crystal & space group & case & theory & remark & result & experiment \\
\hline
HfSiC2 & P3m1 & Ga_Si defect (site 1 of 2), 12.5% Ga substitution & HSE06 & doubtful & theoretical widest gap near the Fermi level 1.450 eV; net spin moment of the cell 1 μB & - \\
1T-SnSe2 & P-3m1 & S substituting for Se, 1 in 18 & HSE06@PBE & - & theoretical widest gap near the Fermi level 1.491 eV; theoretical gap between filled and empty levels 1.491 eV & undoped SnSe2 (CdI2 type (C6), P-3m1): band gap = 1.0 eV (indirect) \\
Ga2AlP3 & P3m1 & - & LDA & - & theoretical widest gap near the Fermi level 1.518 eV; theoretical gap between filled and empty levels 1.518 eV & - \\
Zn2SeTe & P3m1 & P_Te defect, 1 in every 9 substituted & PBEsol & - & theoretical widest gap near the Fermi level 0.586 eV; theoretical gap between filled and empty levels 0.000 eV & undoped ZnSe0.5Te0.5 (alloy, F-43m): band gap = 2.3 eV \\